Calculated properties

Calculations on fluorite silicon dioxide with BKS (force field) yield an E − E(C2) of 586.0 meV/atom.